DFT results

amorphous Al2O3 with 7.2 F atoms/nm², Cl atom (bonded to Cl, and to Al of the surface) of intact adsorbed Cl2, surface coverage 0.90 nm⁻² / r²SCAN ΔSCF on r²SCAN+rVV10 geometries (remark: not checked against measurements; one small patch, and a learned potential made the glass; the surface is metastable, as it has a lower form; less sure, as electrons probably drifted into a level that the hole pulls down) / core-level Cl 2p3/2 binding-energy shift (relative to Cl bonded to Cl in gaseous Cl2) -0.06 eV / final-state (screening) part of the Cl 2p3/2 shift (relative to Cl bonded to Cl in gaseous Cl2) -1.56 eV
clean β-Ga2O3(010) surface, surface Ga atom (bonded to 3 O, and to O of the adsorbate; level with the adsorbate-free surface's top heavy atom) beside the adsorbed product of the step H2O → OH* + H* (H2O dissociates at a bond to H), surface coverage 0.73 nm⁻² / HSE06 ΔSCF on r²SCAN+rVV10 geometries (remark: its lab check passed, but had no case like this; the surface is metastable, as it has a lower form; the product may have lower forms) / core-level Ga 2p3/2 binding-energy shift (relative to the substrate's own line) 0.19 eV